First-principles data

r2SCAN predicts that Sc8Sb3PTe4 [R-3m] has a formation energy of -1.31 eV per atom.
r2SCAN predicts that cubic Laves phase LaRh2 has a formation energy of -0.73 eV per atom.
r2SCAN predicts that PaNF [#166] has a formation energy of -2.85 eV per atom.
r2SCAN predicts that La8Mg2In [#12] has a formation energy of -0.16 eV per atom.